DFT results

At the harmonic transition-state theory on optB88-vdW//rev-vdW-DF2 level, CH3C(CH2)(CH3)N ligand transfer from adsorbed Mo(CH3C(CH2)(CH3)N)((CH3)3CN) to the Mo(110) surface leaving adsorbed Mo((CH3)3CN) (remark: the same calculation in rev-vdW-DF2 missed its lab check on barriers; a bond is so stretched that an adsorbate may be little more than its pieces; a ligand is bound by another atom than usual; the saddle has no imaginary mode on a rigid slab; the barrier may be too low, as DFT didn't follow the whole path) shows a log10 of the backward rate constant in site⁻¹ s⁻¹ at 300 °C and unit coverages of 5.8.
At the harmonic transition-state theory on RPBE//rev-vdW-DF2 level, the reaction RuCl4* → RuCl3* + Cl* on Al-terminated RuAl(100) (remark: a bond is so stretched that an adsorbate may be little more than its pieces) shows a log10 of the backward rate constant in site⁻¹ s⁻¹ at 300 °C and unit coverages of 3.3.
At the harmonic transition-state theory on r2SCAN+rVV10//rev-vdW-DF2 level, dissociation of adsorbed SiH2I2 into adsorbed SiHI2 and an adsorbed H atom on Ni-terminated δ-Ni2Si(100) (axes b < a < c) (remark: the same calculation in rev-vdW-DF2 missed its lab check on barriers; it probably has a faster way to split) shows a log10 of the backward rate constant in site⁻¹ s⁻¹ at 300 °C and unit coverages of 7.8 and a log10 of the reactive sticking coefficient at 300 °C of 0.0.
At the harmonic transition-state theory on rev-vdW-DF2 level, Al(CH3)3Cl* → Al(CH3)3* + Cl* on Ru(0001) (remark: this method missed its lab check on barriers; the barrier may be far too high, as the path may not begin at the reactant's lowest pose; further bonds break past the saddle) shows a log10 of the backward rate constant in site⁻¹ s⁻¹ at 300 °C and unit coverages of 2.5.
At the harmonic transition-state theory on optB88-vdW//rev-vdW-DF2 level, the surface reaction CpAl(CH3CH(CH2)CH3)2(ads) → CpAl(CH3CH(CH2)CH3)(ads) + CH3CH(CH2)CH3(ads) on Al/Co-terminated CoAl(110) (remark: the same calculation in rev-vdW-DF2 missed its lab check on barriers; the program warned about an electronic state) shows a log10 of the backward rate constant in site⁻¹ s⁻¹ at 300 °C and unit coverages of 4.4.
According to harmonic transition-state theory on rev-vdW-DF2, the dissociation of adsorbed CHCHCCHCHC into adsorbed CCHCHCCHC and adsorbed H on the Si-terminated (021) surface of C49-TiSi2 (indexed with a < c < b) (remark: this method missed its lab check on barriers) has a log10 of the backward rate constant in site⁻¹ s⁻¹ at 300 °C and unit coverages of 9.7.
At the harmonic transition-state theory on r2SCAN+rVV10//rev-vdW-DF2 level, the reaction Al(CH3)3Cl* + ScCl2* → Al(CH3)2Cl* + Sc(CH3)Cl2* on Al/Sc-terminated Al3Sc(111) (remark: the same calculation in rev-vdW-DF2 missed its lab check on barriers; the saddle is only one stage's, and another may be higher; DFT didn't follow the whole path) shows a log10 of the backward rate constant in site⁻¹ s⁻¹ at 300 °C and unit coverages of 5.2.
At the harmonic transition-state theory on optB88-vdW//rev-vdW-DF2 level, SiH2F* → SiHF* + H* on Rh(211) (remark: the same calculation in rev-vdW-DF2 missed its lab check on barriers) shows a log10 of the backward rate constant in site⁻¹ s⁻¹ at 300 °C and unit coverages of 7.9.
At the harmonic transition-state theory on RPBE//rev-vdW-DF2 level, the surface step NH3* + O* ⟶ NH2* + OH* on tetragonal MoSi2(112) terminated by Si (remark: the surface itself rearranges; the barrier may be too low, as DFT didn't follow the whole path) shows a log10 of the backward rate constant in site⁻¹ s⁻¹ at 300 °C and unit coverages of 2.8.
At the harmonic transition-state theory on RPBE//rev-vdW-DF2 level, splitting of Ni(CO)4* into Ni(CO)3* + CO* on the mixed nickel/silicon-terminated NiSi(111) surface shows a log10 of the backward rate constant in site⁻¹ s⁻¹ at 300 °C and unit coverages of 1.4 and a log10 of the reactive sticking coefficient at 300 °C of -11.9.
At the harmonic transition-state theory on rev-vdW-DF2 level, SiH3N(CH3)2* → N(CH3)2* + SiH3* on Si-terminated IrSi(011) (b < a < c) (remark: this method missed its lab check on barriers; it probably has a faster way to split; only an estimate, as no saddle converged) shows a log10 of the backward rate constant in site⁻¹ s⁻¹ at 300 °C and unit coverages of 2.9 and a log10 of the reactive sticking coefficient at 300 °C of 0.0.
According to harmonic transition-state theory on optB88-vdW//rev-vdW-DF2, the reaction BH2I* → BH2* + I* on Cu(111) (remark: the same calculation in rev-vdW-DF2 missed its lab check on barriers; no saddle, as the path falls straight to the products; a reactant or product has no intact minimum) has a log10 of the backward rate constant in site⁻¹ s⁻¹ at 300 °C and unit coverages of 8.0.
At the harmonic transition-state theory on optB88-vdW//rev-vdW-DF2 level, the ligand dissociation step AlH(Me-amd)(ad) → AlH(ad) + Me-amd(ad) on iridium (111) (Me-amd: N,N'-dimethylacetamidinate) (remark: the same calculation in rev-vdW-DF2 missed its lab check on barriers) shows a log10 of the backward rate constant in site⁻¹ s⁻¹ at 300 °C and unit coverages of 10.8.
At the harmonic transition-state theory on r2SCAN+rVV10//rev-vdW-DF2 level, the CH2CHC(O)CHCHCHC* + O* → CH2CHC(O)CHCCHC* + OH* step on the (111) surface of Ni (remark: the same calculation in rev-vdW-DF2 missed its lab check on barriers) shows a log10 of the backward rate constant in site⁻¹ s⁻¹ at 300 °C and unit coverages of 3.2.
At the harmonic transition-state theory on optB88-vdW//rev-vdW-DF2 level, SiBrCl3_ads → SiCl3_ads + Br_ads on silicon-terminated Mo3Si(110) (remark: the same calculation in rev-vdW-DF2 missed its lab check on barriers; DFT didn't follow the whole path) shows a log10 of the backward rate constant in site⁻¹ s⁻¹ at 300 °C and unit coverages of -1.1 and a log10 of the reactive sticking coefficient at 300 °C of -1.2.
At the harmonic transition-state theory on rev-vdW-DF2 level, the fragmentation of surface-bound Mo(NH3)F3 into surface-bound MoF3 and NH3 on the (001) face of beta-Mo2N terminated by molybdenum and nitrogen (remark: this method missed its lab check on barriers; the program warned about an electronic state) shows a log10 of the backward rate constant in site⁻¹ s⁻¹ at 300 °C and unit coverages of 3.7.
According to harmonic transition-state theory on RPBE//rev-vdW-DF2, the reaction TiCp2* → Ti(cyclo[CCHCHCHCH])(Cp)* + H* on Al-terminated Al3Ti(110) (remark: the barrier may be too low, as DFT didn't follow the whole path) has a log10 of the backward rate constant in site⁻¹ s⁻¹ at 300 °C and unit coverages of 3.0.
At the harmonic transition-state theory on rev-vdW-DF2 level, the reaction CH3N* → CH2N* + H* on Si-terminated PtSi(011) (axes b < a < c) (remark: this method missed its lab check on barriers) shows a log10 of the backward rate constant in site⁻¹ s⁻¹ at 300 °C and unit coverages of 4.7.
At the harmonic transition-state theory on optB88-vdW//rev-vdW-DF2 level, the reaction CH3CH2CH3* → CH3CH2CH2* + H* on Al-terminated γ-TiAl(110) (remark: the same calculation in rev-vdW-DF2 missed its lab check on barriers; a lower minimum than the products' lies just after the saddle) shows a log10 of the backward rate constant in site⁻¹ s⁻¹ at 300 °C and unit coverages of 1.2.
According to harmonic transition-state theory on optB88-vdW//rev-vdW-DF2, the reaction Ti(CH3CH(CH3)OH)(CH3CH(CH3)O)N* → Ti(CH3CH(CH3)O)N* + CH3CH(CH3)OH* on N/Ti-terminated TiN(100) (remark: the same calculation in rev-vdW-DF2 missed its lab check on barriers; a lower minimum than the products' lies just after the saddle) has a log10 of the backward rate constant in site⁻¹ s⁻¹ at 300 °C and unit coverages of 13.1.
According to harmonic transition-state theory on RPBE//rev-vdW-DF2, the reaction Co(iPr-amd)2* → Co(CH3CH(CH3)NC(CH3)NC(CH3)CH3)(iPr-amd)* + H* on Co/Si-terminated CoSi(100) (iPr-amd: N,N'-diisopropylacetamidinate) (remark: may be bound too weakly, as this method favours another spin) has a log10 of the backward rate constant in site⁻¹ s⁻¹ at 300 °C and unit coverages of 12.5 and a log10 of the reactive sticking coefficient at 300 °C of -14.5.
At the harmonic transition-state theory on rev-vdW-DF2 level, the reaction NbI5* + SiI3* → NbI4* + SiI4* on Si-terminated NbSi2(10-12) (remark: this method missed its lab check on barriers; the surface itself rearranges; close to its periodic image, so may depend on the cell's size; further bonds break past the saddle) shows a log10 of the backward rate constant in site⁻¹ s⁻¹ at 300 °C and unit coverages of 9.4.
At the harmonic transition-state theory on rev-vdW-DF2 level, OSiO* dissociation to SiO* + O* over the Ru/Si-terminated CsCl-type RuSi(110) slab (remark: this method missed its lab check on barriers; a pose that displaces a surface atom is lower) shows a log10 of the backward rate constant in site⁻¹ s⁻¹ at 300 °C and unit coverages of 9.3.
At the harmonic transition-state theory on optB88-vdW//rev-vdW-DF2 level, Ta(CH3)3Cl2* + Al(CH3)2Cl* → Ta(CH3)3Cl* + Al(CH3)2Cl2* on Al3Ta(110) (Al termination) (remark: the same calculation in rev-vdW-DF2 missed its lab check on barriers; only an estimate, as no saddle converged; further bonds break past the saddle) shows a log10 of the backward rate constant in site⁻¹ s⁻¹ at 300 °C and unit coverages of -7.3.
At the harmonic transition-state theory on RPBE//rev-vdW-DF2 level, *W(CH3)2 → *W(CH3) + *CH3 on the Si-terminated (112) facet of tetragonal-phase WSi2 (remark: no saddle, as the path falls straight to the products) shows a log10 of the backward rate constant in site⁻¹ s⁻¹ at 300 °C and unit coverages of 4.0.
According to harmonic transition-state theory on optB88-vdW//rev-vdW-DF2, the reaction WO2Cl2* + H* → WO2Cl* + HCl* on W(110) (remark: the same calculation in rev-vdW-DF2 missed its lab check on barriers; probably too high; no saddle, and the path may rise further) has a log10 of the backward rate constant in site⁻¹ s⁻¹ at 300 °C and unit coverages of 9.8.
At the harmonic transition-state theory on RPBE//rev-vdW-DF2 level, Al(CH3)2Cl* + CuCl* → Al(CH3)2Cl2* + Cu* on θ-CuAl2(001) (Al termination) (remark: the surface itself rearranges; further bonds break past the saddle) shows a log10 of the backward rate constant in site⁻¹ s⁻¹ at 300 °C and unit coverages of 7.8.